Simulation summary

Task: estimate the DFT-PBEsol result for face-centered cubic titanium.
Answer: density of states within about 0.4 eV of the Fermi level 1.628 states/eV per atom

Task: estimate the DFT-r2SCAN result for Mg substituting for Au in Li2AuP (P63/mmc) (25% Mg).
Answer: density of states within about 0.4 eV of the Fermi level 0.121 states/eV per atom

Task: estimate the DFT-PBEsol result for CuGaSe4Zn2 (R3m) (at a (0001) biaxial strain of +1%, indices referred to the ordered structure's axes).
Answer: density of states within about 0.4 eV of the Fermi level 0.214 states/eV per atom

Task: estimate the DFT-r2SCAN result for Nb2VSn (Ama2) (remark: doubtful).
Answer: density of states within about 0.4 eV of the Fermi level 1.043 states/eV per atom

Q: What does PBE+D3(BJ) give for Cd(Cu) in Ca2CuGe (Amm2) (25% Cd substitution)?
A: The density of states within about 0.4 eV of the Fermi level is 0.628 states/eV per atom.

Q: What does DFT-PBE give for neutral V(Si) (next to 1 Al and 3 Cd) in AlBaCdSi2 (P3m1) (periodic cell with 30 atoms) (remark: doubtful)?
A: The density of states within about 0.4 eV of the Fermi level is 0.406 states/eV per atom.

Task: estimate the DFT (LDA) result for neutral V(Zr) (next to 3 C and 3 N) in CN2ScZr2 (P3m1) (periodic cell with 24 atoms).
Answer: density of states within about 0.4 eV of the Fermi level 0.250 states/eV per atom

Task: estimate the DFT-PBEsol result for neutral Fe(Li) in FeLiP (P4/nmm) (periodic cell with 24 atoms).
Answer: density of states within about 0.4 eV of the Fermi level 0.638 states/eV per atom, spin polarisation near the Fermi level -29.92 %, net spin moment of the cell 4.293 μB and largest spin moment on one atom 2.752 μB

Task: estimate the vdW-DF-C09 result for IrSeTe (R3).
Answer: density of states within about 0.4 eV of the Fermi level 0.653 states/eV per atom

Task: estimate the DFT-PBE result for MoSi2-type HfPd2 (ε_biaxial = +2.4%, strain plane (001)).
Answer: density of states within about 0.4 eV of the Fermi level 0.552 states/eV per atom

Q: What does DFT-PBEsol give for neutral V(Pt) in L10 PdPt (biaxially strained by -0.5% in the (001) plane, cell of 32 atoms) (remark: doubtful)?
A: The density of states within about 0.4 eV of the Fermi level is 1.507 states/eV per atom.

Q: What does GFN1-xTB (tight binding) give for diamond-cubic germanium (Fd-3m)?
A: The density of states within about 0.4 eV of the Fermi level is 0.060 states/eV per atom and the highest zone-centre vibration of the computed cell is 227.4 cm⁻¹.

Task: estimate the LAK result for D022 tantalum trialuminide.
Answer: density of states within about 0.4 eV of the Fermi level 0.163 states/eV per atom

Task: estimate the DFT-PBE result for neutral H(i) in Co2NiSi6 (P-3m1) (periodic cell with 36 atoms).
Answer: density of states within about 0.4 eV of the Fermi level 0.208 states/eV per atom

Q: What does DFT-PBEsol give for Sb(Si) in MnP-type platinum silicide (6.25% Sb substitution)?
A: The density of states within about 0.4 eV of the Fermi level is 0.262 states/eV per atom.

Q: What does DFT-PBE give for Hf substituting for Zr in ZrN (I4/mmm) (under +3% of biaxial strain in the (001) plane, 1 in 16)?
A: The density of states within about 0.4 eV of the Fermi level is 0.343 states/eV per atom.

Q: What does PBE+D3(BJ) give for neutral Pt(Ti) in Pt3Se10Ti2 (P-3m1) (periodic cell with 45 atoms)?
A: The density of states within about 0.4 eV of the Fermi level is 0.309 states/eV per atom.

Task: estimate the MS2 result for HfO6RuSr2 (I4/m).
Answer: density of states within about 0.4 eV of the Fermi level 0.237 states/eV per atom, spin polarisation near the Fermi level -94.38 % and largest spin moment on one atom 1.405 μB

Task: estimate the DFT (LDA) result for As(Sn) in ordered Si0.5Ge0.375Sn0.125 (P3m1) (substitution level 1/4).
Answer: density of states within about 0.4 eV of the Fermi level 0.146 states/eV per atom

Task: estimate the DFT-PBEsol result for MoN (P63/mmc).
Answer: density of states within about 0.4 eV of the Fermi level 0.406 states/eV per atom

Task: estimate the DFT-r2SCAN result for neutral V(Hf) in Hf2Pd (I4/mmm) (periodic cell with 27 atoms).
Answer: density of states within about 0.4 eV of the Fermi level 0.783 states/eV per atom

Task: estimate the DFT (LDA) result for neutral Pt(Ti) in AuPtTi2 (P4/mmm) (periodic cell with 32 atoms).
Answer: density of states within about 0.4 eV of the Fermi level 1.072 states/eV per atom

Task: estimate the revPBE result for Ni2Ge (dinickel germanide) (P63/mmc).
Answer: density of states within about 0.4 eV of the Fermi level 0.590 states/eV per atom

Q: What does DFT-PBEsol give for CrO8Ta2Ti (Imm2)?
A: The density of states within about 0.4 eV of the Fermi level is 0.384 states/eV per atom, the spin polarisation near the Fermi level is -0.85 %, the largest spin moment on one atom is 2.369 μB and the energy of mixing from CrTaO4 and TiTaO4 in the I41md structure is -7.475 meV/atom.